First-principles data

With r2SCANh, we obtain for Ba6SrCuSn8O24 (space group Cmcm, orthorhombic) (remark: the magnetic order is undecided) a magnetic moment of 0.03 μB/atom.
Calculations on LaSn (space group Cmcm) with DFT (r2SCAN) yield a compression modulus of 57 GPa.
Calculations on the (100) ordered Sr0.5Ca0.5SO4 surface (space group Pmmn, orthorhombic) with DFT (r2SCAN) yield a specific surface energy of 0.33 J m⁻².
With r2SCAN+U, scaled to measurement, we obtain for Ca2YMg2Ge2O8(AsO4) (space group I4_1/acd, tetragonal) a Mn²⁺ emission energy (r2SCAN+U) of 2.05 eV.
Calculations on YBiS3 (space group Pnma, orthorhombic) with r2SCAN+rVV10 yield a compression modulus of 60 GPa.
With r2SCAN+U, we obtain for NiTh(BO3)2 (space group R-3, rhombohedral) a formation energy of -2.84 eV atom⁻¹.
Calculations on Ti6Ta3Pb4C6Sb2 (space group C2/m) with DFT (r2SCAN) yield a compression modulus of 65 GPa.
Calculations on ordered In0.2Al0.8N (space group Cmc2_1, orthorhombic) with DFT (r2SCAN) yield a theoretical density of 4.31 g/cm^3, a formation energy ΔE_cp relative to the most competing phases of 24 meV atom⁻¹ and a cohesive energy of 5.37 eV atom⁻¹.
Calculations on ZrBr2 (space group P63/mmc) with HSE06+D3 yield a magnetic moment of 0.00 μB/atom.
With r2SCAN+rVV10, we obtain for the (010) AgZnGaTe3 surface (space group Cm, monoclinic) a valence band maximum below the vacuum level of 5.32 eV.
With DFT (r2SCAN), we obtain for the (30-2) Zn2GaPN4 surface (space group P2_1, monoclinic) a specific surface energy of 1.56 J m⁻².
As measured, BeB2 (hexagonal, P6/mmm) has a density of 2.42 g/cm³ (theoretical density). With DFT (r2SCAN), we obtain for BeB2 (space group Cmcm, orthorhombic) a theoretical density of 2.21 g/cm^3, a formation energy ΔE_cp relative to the most competing phases of -37 meV atom⁻¹, a cohesive energy of 5.50 eV atom⁻¹ and a DOS at E_F of 0.08 per eV per atom.